First-principles data

| crystal | case | functional | remark | result |
|---|---|---|---|---|
| a-InGaZnO (In:Ga:Zn = 1:4:1) | O atom (bonded to 1 In and 2 Ga; 2.99 Å from the defect) at an O vacancy (charge 0; the missing O was bonded to 3 Ga and 1 Zn; nearest metals Ga at 1.4 Å, Ga at 1.8 Å, Ga at 2.4 Å, Zn at 2.5 Å and Ga at 3.7 Å) | HSE06 on r²SCAN geometries | such values missed their lab check; a learned potential made the glass | nuclear quadrupole coupling constant C_Q of ¹⁷O 5.73 MHz |
| amorphous oxide of In and Ga in the atomic ratio 1:5 | O atom (bonded to 2 In and 2 Ga; 3.27 Å from the defect) at interstitial H (charge +1; as a hydroxyl; nearest metals Ga at 2.3 Å, Ga at 2.5 Å, In at 2.5 Å, Ga at 2.6 Å and Ga at 3.0 Å) | LAK on r²SCAN geometries | such values missed their lab check; a learned potential made the glass | nuclear quadrupole coupling constant C_Q of ¹⁷O 3.61 MHz |
| amorphous oxide of In and Ga in the atomic ratio 2:1 | O atom (of a hydroxyl; neighbours In at 2.09 Å (which has 5 O), In at 2.12 Å (6 O); H at 0.981 Å; 0.98 Å from the defect) at an O vacancy holding two H (charge +2; as one H on metal and a hydroxyl; the missing O was bonded to 2 In and 2 Ga; nearest metals Ga at 1.9 Å, In at 2.2 Å, In at 2.3 Å, Ga at 3.3 Å and Ga at 3.5 Å) | LAK on r²SCAN geometries | such values missed their lab check; a learned potential made the glass; the sign means little, as η is near 1 | nuclear quadrupole coupling constant C_Q of ¹⁷O -6.10 MHz; EFG asymmetry parameter η 0.99 |
| amorphous oxide of In and Zn in the atomic ratio 2:1 | O atom (bonded to 3 In and 1 Zn; 2.77 Å from the defect) at an O vacancy holding one H (charge -1; as H on metal; the missing O was bonded to 2 In and 2 Zn; nearest metals Zn at 2.1 Å, Zn at 2.2 Å, In at 2.5 Å, In at 2.5 Å and In at 3.2 Å) | LAK on r²SCAN geometries | such values missed their lab check; a learned potential made the glass; the structure isn't a minimum in HSE06; it may ionize in a larger cell; metals trap two of the electrons, and in HSE06 such forms are almost never as stable as charge +1; includes a lasting rearrangement of the glass | nuclear quadrupole coupling constant C_Q of ¹⁷O 2.14 MHz |
| amorphous In-Ga-Zn oxide (In:Ga:Zn = 3:2:1) | O atom (bonded to 1 In, 1 Ga and 1 Zn; 2.68 Å from the defect) at interstitial H (charge -1; as H on metal; nearest metals In at 1.9 Å, In at 1.9 Å, Zn at 2.3 Å, In at 2.7 Å and Ga at 3.3 Å) | LAK on r²SCAN geometries | such values missed their lab check; a learned potential made the glass; usually not the lowest form at this charge | nuclear quadrupole coupling constant C_Q of ¹⁷O 4.86 MHz |
| amorphous In-Zn oxide (In:Zn = 1:2) | O atom (bonded to 1 In and 3 Zn at 1.93 to 2.21 Å), defect-free, quenched sample 5 | HSE06 on r²SCAN geometries | such values missed their lab check; a learned potential made the glass; the sign means little, as η is near 1 | nuclear quadrupole coupling constant C_Q of ¹⁷O 2.18 MHz |
| amorphous In-Ga-Zn oxide (In:Ga:Zn = 2:1:2) | O atom (bonded to 1 In, 1 Ga and 2 Zn at 1.89 to 2.46 Å), defect-free, quenched sample 6 | HSE06 on r²SCAN geometries | such values missed their lab check; a learned potential made the glass | nuclear quadrupole coupling constant C_Q of ¹⁷O -2.33 MHz |
| amorphous oxide of Ga and Zn in the atomic ratio 1:2 | O atom (bonded to 1 Ga and 2 Zn; 3.05 Å from the defect) at an O vacancy holding one H (charge -1; as H on metal; the missing O was bonded to 1 Ga and 2 Zn; nearest metals Zn at 1.4 Å, Ga at 1.6 Å, Zn at 2.3 Å, Zn at 3.2 Å and Zn at 3.3 Å) | r2SCAN | such values missed their lab check; a learned potential made the glass; metals trap two of the electrons, and in HSE06 such forms are almost never as stable as charge +1 | nuclear quadrupole coupling constant C_Q of ¹⁷O 4.82 MHz; EFG asymmetry parameter η 0.80 |
| amorphous oxide of Ga and Zn in the atomic ratio 5:1 | O atom (bonded to 2 Ga and 1 Zn; 2.69 Å from the defect) at interstitial H (charge +1; as a hydroxyl; nearest metals Ga at 2.4 Å, Ga at 2.5 Å, Ga at 2.9 Å, Ga at 3.0 Å and Ga at 3.0 Å) | HSE06 on r²SCAN geometries | such values missed their lab check; a learned potential made the glass | nuclear quadrupole coupling constant C_Q of ¹⁷O 5.63 MHz |
| amorphous oxide of In and Ga in the atomic ratio 1:2 | O atom (bonded to 3 In and 1 Ga; 2.48 Å from the defect) at an O vacancy holding two H (charge 0; as two H on metals; the missing O was bonded to 2 Ga; nearest metals Ga at 1.7 Å, Ga at 1.9 Å, Ga at 2.6 Å, In at 3.4 Å and In at 3.5 Å) | r2SCAN | such values missed their lab check; a learned potential made the glass; includes a lasting rearrangement of the glass | nuclear quadrupole coupling constant C_Q of ¹⁷O 3.66 MHz; EFG asymmetry parameter η 0.32 |
| amorphous In-Ga-Zn oxide (In:Ga:Zn = 2:1:3) | O atom (bonded to 2 In and 2 Zn at 1.92 to 2.54 Å), defect-free, quenched sample 4 | r2SCAN | such values missed their lab check; a learned potential made the glass | nuclear quadrupole coupling constant C_Q of ¹⁷O 2.17 MHz; EFG asymmetry parameter η 0.16 |
| a-InGaZnO (In:Ga:Zn = 1:2:1) | O atom (bonded to 2 Ga and 1 Zn at 1.85 to 1.91 Å), sample 6, generated by quenching, no defect introduced | HSE06 on r²SCAN geometries | such values missed their lab check; a learned potential made the glass | nuclear quadrupole coupling constant C_Q of ¹⁷O 5.03 MHz |
| amorphous oxide of In and Zn in the atomic ratio 5:1 | O atom (bonded to 4 In; 3.91 Å from the defect) at an O vacancy holding two H (charge 0; as two H on metals; the missing O was bonded to 3 In; nearest metals In at 1.8 Å, In at 2.2 Å, In at 2.3 Å, In at 3.1 Å and In at 3.3 Å) | LAK on r²SCAN geometries | such values missed their lab check; a learned potential made the glass; includes a lasting rearrangement of the glass | nuclear quadrupole coupling constant C_Q of ¹⁷O 2.57 MHz |
| amorphous In-Zn oxide (In:Zn = 1:3) | O atom (bonded to 1 In and 3 Zn; 3.89 Å from the defect) at an O vacancy (charge +2; the missing O was bonded to 1 In and 3 Zn; nearest metals Zn at 2.3 Å, In at 2.3 Å, Zn at 2.6 Å, Zn at 2.7 Å and Zn at 2.7 Å) | LAK on r²SCAN geometries | such values missed their lab check; a learned potential made the glass | nuclear quadrupole coupling constant C_Q of ¹⁷O 1.30 MHz |
| a-InGaZnO (In:Ga:Zn = 3:1:1) | O atom (bonded to 3 In and 1 Zn; 3.14 Å from the defect) at interstitial H (charge -1; as H on metal; nearest metals In at 1.9 Å, In at 2.0 Å, Zn at 2.7 Å, Ga at 2.9 Å and In at 3.4 Å) | r2SCAN | such values missed their lab check; a learned potential made the glass; usually not the lowest form at this charge | nuclear quadrupole coupling constant C_Q of ¹⁷O -1.65 MHz; EFG asymmetry parameter η 0.71 |
| Ga$_{2}$O$_{3}$ in the amorphous state | O atom (bonded to 3 Ga at 1.85 to 2.02 Å), sample 8, generated by quenching, no defect introduced | r2SCAN | such values missed their lab check; a learned potential made the glass | nuclear quadrupole coupling constant C_Q of ¹⁷O 6.48 MHz; EFG asymmetry parameter η 0.18 |
| a-InGaZnO (In:Ga:Zn = 2:3:1) | O atom (bonded to 1 In and 2 Ga; 3.67 Å from the defect) at an O vacancy (charge 0; the missing O was bonded to 2 In and 2 Ga; nearest metals In at 1.9 Å, Ga at 1.9 Å, Ga at 2.4 Å, In at 2.4 Å and In at 3.6 Å) | LAK on r²SCAN geometries | such values missed their lab check; a learned potential made the glass | nuclear quadrupole coupling constant C_Q of ¹⁷O 5.24 MHz |
| amorphous Ga-Zn oxide (Ga:Zn = 2:1) | O atom (bonded to 3 Ga; 3.11 Å from the defect) at an O vacancy (charge +2; the missing O was bonded to 2 Ga and 1 Zn; nearest metals Zn at 1.9 Å, Ga at 1.9 Å, Ga at 3.0 Å, Zn at 3.3 Å and Ga at 3.5 Å) | HSE06 on r²SCAN geometries | such values missed their lab check; a learned potential made the glass | nuclear quadrupole coupling constant C_Q of ¹⁷O 4.82 MHz |
| amorphous oxide of In and Zn in the atomic ratio 1:1 | O atom (bonded to 2 In and 2 Zn; 3.30 Å from the defect) at an O vacancy (charge +2; the missing O was bonded to 2 In and 2 Zn; nearest metals In at 2.4 Å, In at 2.7 Å, Zn at 2.7 Å, Zn at 2.7 Å and Zn at 2.7 Å) | r2SCAN | such values missed their lab check; a learned potential made the glass | nuclear quadrupole coupling constant C_Q of ¹⁷O -1.68 MHz; EFG asymmetry parameter η 0.51 |
| amorphous oxide of Ga and Zn in the atomic ratio 1:1 | O atom (bonded to 2 Ga and 2 Zn; 3.28 Å from the defect) at an O vacancy holding one H (charge +1; as H on metal; the missing O was bonded to 2 Ga and 1 Zn; nearest metals Ga at 1.8 Å, Ga at 1.9 Å, Zn at 2.6 Å, Zn at 2.9 Å and Ga at 3.3 Å) | LAK on r²SCAN geometries | such values missed their lab check; a learned potential made the glass | nuclear quadrupole coupling constant C_Q of ¹⁷O -2.37 MHz |
| amorphous InGaZnO4 (cooled at 270 K/ps) | O atom (bonded to 2 In, 1 Ga and 1 Zn; 2.87 Å from the defect) at an O vacancy with one H 2.3 Å away (charge -1; as H on metal; the missing O was bonded to 2 In and 2 Zn; the metals nearest to the vacant site are Zn at 1.6 Å, In at 1.8 Å, Zn at 1.9 Å, In at 2.3 Å and Ga at 3.4 Å) | HSE06 on r²SCAN geometries | such values missed their lab check; a learned potential made the glass; it may ionize in a larger cell; metals trap two of the electrons, and in HSE06 such forms are almost never as stable as charge +1 | nuclear quadrupole coupling constant C_Q of ¹⁷O -1.69 MHz |
| amorphous In-Ga-Zn oxide (In:Ga:Zn = 10:1:1) | O atom (bonded to 3 In; to 4 In without the defect; 3.04 Å from the defect) at an O vacancy holding one H (charge +1; as H on metal; the missing O was bonded to 3 In and 1 Ga; nearest metals Ga at 1.9 Å, In at 2.3 Å, In at 2.5 Å, In at 2.8 Å and In at 3.5 Å) | HSE06 on r²SCAN geometries | such values missed their lab check; a learned potential made the glass | nuclear quadrupole coupling constant C_Q of ¹⁷O 3.67 MHz |
| amorphous oxide of Ga and Zn in the atomic ratio 1:5 | O atom (bonded to 4 Zn; 3.79 Å from the defect) at an O vacancy (charge +2; the missing O was bonded to 1 Ga and 3 Zn; nearest metals Zn at 2.0 Å, Zn at 2.4 Å, Zn at 2.6 Å, Ga at 2.6 Å and Zn at 3.0 Å) | LAK on r²SCAN geometries | such values missed their lab check; a learned potential made the glass | nuclear quadrupole coupling constant C_Q of ¹⁷O 1.41 MHz |
| amorphous In-Ga oxide (In:Ga = 3:1) | O atom (bonded to 4 In; 2.81 Å from the defect) at interstitial H (charge -1; as H on metal; nearest metals In at 1.8 Å, In at 2.1 Å, In at 2.8 Å, In at 2.9 Å and In at 3.5 Å) | LAK on r²SCAN geometries | such values missed their lab check; a learned potential made the glass; usually not the lowest form at this charge; the sign means little, as η is near 1 | nuclear quadrupole coupling constant C_Q of ¹⁷O 2.34 MHz |